First-principles data

Within DFT (PBEsol), 2H-AgCoO2 (P63/mmc) (+1.5% biaxial strain in the (0001) plane) is found to have a strain component in the direction normal to (0001) of -0.930 %.

Within DFT (PBEsol), InSbNi2O6 (R3) (-3% biaxial strain in the (0001) plane) is found to have a strain component in the direction normal to (0001) of 3.569 %.

rhombohedral bismuth iron oxide (R3c) (under biaxial strain of +1.2% in the (0001) plane) was studied in DFT (PBEsol), where its strain component in the direction normal to (0001) equals -1.001 %.

Within DFT (PBE), Al₂YLaO₆ (R32) (under biaxial strain of -2.4% in the (0001) plane) is found to have a strain component in the direction normal to (0001) of 1.212 %.

GaInSb₂ (P3m1) (under biaxial strain of +1% in the (0001) plane) was studied in DFT (PBEsol), where its strain component in the direction normal to (0001) equals -0.497 %.

Within DFT (r2SCAN), TiY₃O₆ (P6̄2m) (under biaxial strain of +0.75% in the (0001) plane) is found to have a strain component in the direction normal to (0001) of -0.551 %.

Ge₇SiC₈ (P3m1) (under biaxial strain of +0.8% in the (0001) plane) was studied in rev-vdW-DF2, where its strain component in the direction normal to (0001) equals -0.271 %.

GeSb2Te4 (R-3m) (-0.5% biaxial strain in the (0001) plane) was studied in DFT (PBEsol), where its strain component in the direction normal to (0001) equals 0.598 %.

Within DFT (PBEsol), MoSn2 (P6222) (+1.6% biaxial strain in the (0001) plane) is found to have a strain component in the direction normal to (0001) of -0.979 %.

LiVF3 (R-3) (-1.5% biaxial strain in the (0001) plane) was studied in DFT (PBEsol), where its strain component in the direction normal to (0001) equals 1.152 %.

Within PBE+D3(BJ), HfSnO4 (P-3m1) (+2% biaxial strain in the (0001) plane) is found to have a strain component in the direction normal to (0001) of -1.286 %.

Cd₄SSeTe₂ (P3m1) (under biaxial strain of +1.5% in the (0001) plane) was studied in DFT (r2SCAN), where its strain component in the direction normal to (0001) equals -1.310 %.

Within PBE+D3(BJ), WZrS₄ (P6̄m2) (under biaxial strain of -2% in the (0001) plane) is found to have a strain component in the direction normal to (0001) of 0.603 %.

Within DFT (PBE), AlGa₂InO₆ (R3) (under biaxial strain of +0.75% in the (0001) plane) is found to have a strain component in the direction normal to (0001) of -0.515 %.

Within DFT (PBEsol), LaRbAsCl (R3m) (under biaxial strain of -0.5% in the (0001) plane) is found to have a strain component in the direction normal to (0001) of 0.447 %.

CuPt-ordered In₂PAs (under biaxial strain of -1% in the (0001) plane) was studied in DFT (PBEsol), where its strain component in the direction normal to (0001) equals 0.619 %.

Within DFT (PBE), Al₄GaInSb₆ (P3m1) (under biaxial strain of +0.8% in the (0001) plane) is found to have a strain component in the direction normal to (0001) of -0.392 %.

Mo₂WN₃ (P6₃/mmc) (under biaxial strain of -0.8% in the (0001) plane) was studied in DFT (PBEsol), where its strain component in the direction normal to (0001) equals 0.477 %.

Within DFT (LDA), Cu₅Ni₂ (R3̄m) (under biaxial strain of +1.2% in the (0001) plane) is found to have a strain component in the direction normal to (0001) of -0.882 %.

Within rVV10, MnSbS₃ (R3̄) (under biaxial strain of -0.8% in the (0001) plane) is found to have a strain component in the direction normal to (0001) of 0.705 %.

hexagonal CoMnGe (P6₃/mmc) (under biaxial strain of +0.8% in the (0001) plane) was studied in DFT (PBE), where its strain component in the direction normal to (0001) equals -0.423 %.

Within DFT (PBE), rhombohedral tetraaluminium tricarbide (under biaxial strain of +3% in the (0001) plane) is found to have a strain component in the direction normal to (0001) of -0.849 %.

Within PBE+D3(BJ), Mo2S2SeTe (P3m1) (+1.5% biaxial strain in the (0001) plane) is found to have a strain component in the direction normal to (0001) of -0.567 %.

Within DFT (r2SCAN), Sn₂SiGe₃ (P3m1) (under biaxial strain of +0.75% in the (0001) plane) is found to have a strain component in the direction normal to (0001) of -0.218 %.